Calculated properties

a monoclinic In8Hf2O15(10-1) slab (C2/c, No. 15) was studied in DFT (r2SCAN), where its electron work function equals 4.14 eV.
The (0001) surface of BaNb3O6 (P-62m) was studied in DFT (PBEsol), where its electron work function equals 1.15 eV.
a tetragonal HfTaCo(201) slab (P4/mbm, No. 127) (NSP calculation) was studied in DFT (r2SCAN), where its electron work function equals 3.97 eV.
a tetragonal Sr9HO8(001) slab (I4/mmm, No. 139) was studied in r2SCAN+rVV10, where its electron work function equals 2.88 eV.